Simulation summary

regular near-interface Si–Si bond in SiO2/Si(001) model 2, 1.9 Å into the Si from interface 1, total charge 0, reaction: Si-Si + HF → Si-F + H-Si by r2SCAN+rVV10 (remark: one path at one site in one model; an end point may not be fully relaxed; not checked against measurements) => ETS relative to neutral site + HF(g) 1.24 eV, FS energy referenced to the separated reactants, neutral site and gas-phase HF -1.11 eV
a regular Al-Sn bond near the interface of amorphous Al2O3 on SnO(001), 0.7 Å into the SnO from interface 1, total charge 0, reaction: Al-Sn + HF → Al-F + H-Sn by HSE06+D3(BJ) (remark: one path at one site in one model; may include a change elsewhere in the stack; more than one step, with one saddle converged; not checked against measurements) => ETS relative to neutral site + HF(g) 1.19 eV